Computed values

Calculations on neutral La_Y in LaYInGa [P4mm] (32-atom host supercell) with DFT-r2SCAN yield an average outward relaxation of the first-neighbor shell around the defect of 0.069 Å and a largest host-atom relaxation distance of 0.080 Å.
Calculations on neutral V_Hg (site 2 of 4) in CdHg4Zn3S8 [P3m1] (48-atom host supercell) with DFT-r2SCAN yield an average outward relaxation of the first-neighbor shell around the defect of -0.257 Å and a largest host-atom relaxation distance of 0.280 Å.
Calculations on neutral V_Co (site 1 of 3) in Ru2RhCo3Al6 [Pm] (36-atom host supercell) with DFT-r2SCAN yield an average outward relaxation of the first-neighbor shell around the defect of -0.001 Å and a largest host-atom relaxation distance of 0.041 Å.
Calculations on a neutral Zr vacancy (8-fold site) in Zr3Pd4Sb4 [P1] (33-atom cell) with DFT-r2SCAN yield an average outward relaxation of the first-neighbor shell around the defect of -0.032 Å and a largest host-atom relaxation distance of 0.144 Å.
Calculations on neutral Sc_Y (site 2 of 4) in Y5Sc3 [P4mm] (32-atom host supercell) with DFT-r2SCAN yield an average outward relaxation of the first-neighbor shell around the defect of -0.042 Å and a largest host-atom relaxation distance of 0.063 Å.
Calculations on neutral Fe_Pt in Fe2Pt [Fd-3m] (24-atom host supercell) with DFT-r2SCAN yield an average outward relaxation of the first-neighbor shell around the defect of -0.018 Å and a largest host-atom relaxation distance of 0.041 Å.
With DFT-r2SCAN, we obtain for a neutral In vacancy (next to 1 As and 3 Sb) in In3Al4AsSb6 [R3m] (42-atom cell) an average outward relaxation of the first-neighbor shell around the defect of -0.464 Å and a largest host-atom relaxation distance of 0.545 Å.
Calculations on neutral V_Ga (next to 4 N) in Ga3N2As [P63mc] (48-atom host supercell) with DFT-r2SCAN yield an average outward relaxation of the first-neighbor shell around the defect of 0.149 Å and a largest host-atom relaxation distance of 0.317 Å.